Computed values

At the HSE06 level, Hf on C's site in C in Fd-3m (charge +1, spin 1/2, about Cs symmetry, nucleus: C with 4 C at 1.48 to 1.57 Å, 3.28 Å from the atom with the most spin, mean of 2 alike) shows an A(¹³C) principal value (smallest in magnitude) of 9.29 MHz, a ¹³C hyperfine tensor eigenvalue with the second-largest absolute value of 9.49 MHz, a largest-magnitude principal value of the ¹³C hyperfine tensor of 11.4 MHz and a core polarisation term of the ¹³C isotropic HFCC of -0.20 MHz.
At the HSE06 level, Be on Si's site next to interstitial F in 4H-SiC in P63mc (4H polytype, charge 0, spin 1/2, on the hexagonal site of Si, about Cs symmetry, nucleus: C with 4 Si at 1.88 to 1.89 Å, 2.87 Å from the atom with the most spin, mean of 2 alike) shows an A(¹³C) principal value (smallest in magnitude) of 8.25 MHz, a ¹³C hyperfine tensor eigenvalue with the second-largest absolute value of 8.53 MHz, a largest-magnitude principal value of the ¹³C hyperfine tensor of 20.7 MHz and a core polarisation term of the ¹³C isotropic HFCC of -4.13 MHz.